Computed values

an O vacancy near the interface of orthorhombic Hf$_{0.5}$Zr$_{0.5}$O$_2$(100) on amorphous SiO$_2$ (0.3 Å into the orthorhombic Hf0.5Zr0.5O2 from interface 1, at a site bonded to 1 Hf + 1 Si + 1 Zr) was studied in TASK (remark: one site in one model; a metastable level in HSE06; the same calculation in HSE06 missed its lab check), where its defect charge transition energy (+2/+1) above the valence band edge of orthorhombic Hf$_{0.5}$Zr$_{0.5}$O$_2$ equals 4.04 eV and its defect charge transition energy (+1/0) above the valence band edge of orthorhombic Hf$_{0.5}$Zr$_{0.5}$O$_2$ equals 2.88 eV.